crystal  case  theory  remark  result
aqueous-phase rupture of the Zr–N linkage in Zr(OH)3-NHZr(OH)3, a molecular model of surface-oxidised zirconium nitride, by water alone  model with 3 extra explicit waters, bond hydrolysis in pure water  ωB97M-V/SMD//B3LYP-D4  this method missed its lab check; rough, as its top isn't a saddle; the metal has fewer neighbors than in many solids, so may react far more easily than its film; the metal may hold too few waters; ωB97M-V's barriers on metals are below measured ones; forms with a further bridge, which can be much lower, were left out  ΔG‡ component at 25 °C from the electronic energy in vacuum 77.1 kJ/mol; implicit-solvent correction to the activation free energy at 25 °C -26.4 kJ/mol; contribution of the zero-point energy change to the free energy of activation at 25 °C 0.9 kJ/mol; ΔH‡_thermal (25 °C, excl. ZPE) -3.3 kJ/mol; -TΔS term in the Gibbs free energy barrier at 25 °C 5.9 kJ/mol
gaseous TeMe(NHtBu)  name: (tert-butylamido)(methyl)tellurium  ωB97X-D3(BJ)  -  zero-point vibrational energy 4.787 eV
initially bare monoclinic ZrO2(-111), then modified (O replaced by 2 Cl: 0.8 per nm²)  recoil ejection of Cl from the surface, kick along the outward normal to the Cl atom, which has 2 Cl-Zr bonds to the surface and lies 0.16 Å below the highest atom, 1.33 nm² cell at 0 K, one trajectory after a recoil of 6.208 eV  r2SCAN molecular dynamics  -  potential energy gained by the system at time 85.04 fs 4.36 eV
Mn₁ on bare wurtzite ZnO(10-10)  -  transition-state theory on r2SCAN+rVV10  this method missed its lab check on barriers; the search for paths was incomplete; the adatom is metastable, as it's lower once it enters or rearranges the surface; only a scale, as the barrier is under 3 kT  surface-diffusion hop rate per path, lowest-barrier direction, 400 °C 3.7e+11 s⁻¹
a shorted capacitor of polar (Pca21) Hf0.5Zr0.5O2 (001) between N-ended TiN(111) electrodes  8 cation planes thick, ordered alloy, rock-salt TiN strained to fit the film, abrupt single-domain model, polarization counted from cubic fluorite, with 1 O removed for each outermost cation at its top interface, polarized toward the top interface, at the interface that the polarization points toward  r2SCAN+rVV10  not checked against measurements; an electrode reconstructed; the film reconstructed here  areal density of contacts between zirconium in the film and nitrogen in the electrode 11.4 per nm²; minimum Zr(film)–N(electrode) interatomic distance d_min 2.05 Å; mean contact distance d(Zr_film–N_electrode) 2.20 Å; areal density of contacts between hafnium in the film and nitrogen in the electrode 11.4 per nm²; minimum Hf(film)–N(electrode) interatomic distance d_min 2.05 Å; mean contact distance d(Hf_film–N_electrode) 2.20 Å
β-Si3N4(10-10) bearing 4.5 NH2 and 4.5 NH per nm², following the adsorption of 4.5 HF per nm²  surface unit cell of 1.32 nm²  r2SCAN+rVV10  -  ⟨q_Bader⟩, added F, CN_Si = 1 -0.88 e; d_F-Si (avg.), added F bound to 1 Si 1.603 Å
h-BN monolayer, free-standing, with a 21.8° tilt grain boundary of 5- and 7-membered rings with like-atom N-N bonds, and one Cd atom  relaxed adsorption geometry, approach from above, periodic sheet of 96 atoms  r2SCAN+rVV10  the cell has a second, opposite boundary  HOMO energy relative to the vacuum level on the atom's side -5.45 eV; ε_LUMO relative to E_vac on the atom's side -2.10 eV
the reaction AlH3(N(CH3)3)* → AlH3* + N(CH3)3* on Ru(0001) precovered with 1.3 hfac per nm²  1.59 nm² cell, hfac: hexafluoroacetylacetonate  RPBE//rev-vdW-DF2  -  ETS relative to the gas-phase reactant -1.39 eV
Si0.5Ge0.5(100)-2×1 capped with one Cl per dimer atom  etch step (*Ge)(*Si)(*SiCl)GeCl + Cl(g) → (*Ge)(*SiCl)GeCl2 + *Si• (Cl• breaking the Ge-Si back bond, from the Ge side), at a site where one Ge atom starts bonded to Cl at 2.16, Si at 2.41, Si at 2.47, Ge at 2.44 Å, 1.22 nm² cell  r2SCAN+rVV10  one random arrangement of the alloy; other bonds change too; the saddle may be that of another motion; without the halogen atom's spin-orbit coupling  difference in zero-point vibrational energy between the transition state and the separated reactants 0.01 eV
P diffusion along the coincidence interface between Rh (111) and the O-terminated (0001) face of α-quartz SiO2  periodic interface cell with 13:4 surface cells, 13.9° between the lattices, SiO2 strain -1.5% × -1.5%  DFT-r2SCAN  this method missed its lab check; an idealized interface; metastable, as the host can rebuild around the defect  ΔE_seg (reference: most stable solute site in bulk Rh, negative = segregation favored) -1.74 eV
amorphous In-Ga-Zn oxide (In:Ga:Zn = 1:1:2)  Zn atom (neighbours O at 1.87, 1.90 and 2.05 Å; nearest metal In at 2.78 Å; 2.41 Å from the defect) at an O vacancy holding one H (charge 0; as H on metal; the missing O was bonded to 1 In, 1 Ga and 2 Zn; nearest metals In at 1.6 Å, Zn at 2.3 Å, Zn at 2.4 Å, Ga at 2.4 Å and Ga at 3.5 Å)  DFT-r2SCAN  not checked against measurements; a learned potential made the glass; the isotropic part lacks core polarization; this form is never the stable one in HSE06  ⁶⁷Zn Fermi contact coupling constant 91.0 MHz; ⁶⁷Zn hyperfine principal value (smallest in magnitude) 80.0 MHz; intermediate-magnitude ⁶⁷Zn A-tensor principal component 87.0 MHz; principal value of A(⁶⁷Zn) with the largest magnitude 106 MHz
gas-phase protolysis WH2Cp2 + CH3C(O)OH → WH2(CH3C(O)O)Cp + CpH  -  PBE0-D3(BJ)//ωB97X-D3(BJ)  the same calculation in ωB97M-V missed its lab check on transition metals' reaction enthalpies  enthalpy change from reactants to products at 298 K 143.4 kJ/mol